First-principles data

Formula, Case, Method, Remark, Absolute IR intensity A per cell (E-field perpendicular to the surface) [km/mol]
"SiO2 (amorphous, surface OH: 4.1 nm⁻²)", "band of the bend of OH bonded to Si (mixed with the motion of the slab's own bonds; the lower in wavenumber of 2 such; one mode per cell) at the reacting site before the step O-H* + SiHCl3 → O-SiHCl2* + HCl, cell area 1.5 nm²", GGA-PBEsol, "not checked against measurements; one small patch, and a learned potential made the glass; less sure, as it couples to atoms that were held", 21
Si(001)-(2×1) surface terminated with hydrogen except at the reaction site, "band of the symmetric Ge-H stretch of GeH3 bonded to Si (one mode per cell) at the reacting site after the step Ge2H6(g) → GeH3* + GeH3* (at the two atoms of one dimer (bare Si and bare Ge)), cell area 2.4 nm²", rev-vdW-DF2, not checked against measurements; the product may have lower forms, 6.8